Calculated properties

* vacant O site near the boundary between non-crystalline La₂O₃ and non-crystalline HfO₂, 3.2 Å into the amorphous HfO2 from interface 1, at a site bonded to 4 Hf: HISS (remark: one site in one model; the glass itself may hold the carrier; the defect moves or rebonds away from this site; not converged with the cell's size; a lower structure may be missing; the same calculation in HSE06 missed its lab check) (+2/0) charge transition level above the a-La₂O₃ VBM 4.51 eV
* H interstitial near the amorphous La₂O₃/amorphous SiO₂ interface, 5.3 Å into the amorphous La2O3 from interface 2, bonded to 1 O at charge +1, bonded to 3 La at charge -1: r²SCAN (remark: one site in one model; a metastable level in HSE06; the H stays a proton, with its electrons on the stack's own atoms; not converged with the cell's size; the same calculation in HSE06 missed its lab check) (+1/0) charge transition level above the a-La₂O₃ VBM 3.47 eV, (0/-1) charge transition level above the a-La₂O₃ VBM 1.56 eV